First-principles data

Within DFT (r2SCAN), Cu segregated at the Σ5 (310)[001] symmetric tilt grain boundary in bcc W (area per solute atom of 0.79 nm²) (remark: this method missed its lab check) is found to have an energy change on moving the solute from a substitutional site in bulk W to the most stable segregation site of -0.75 eV.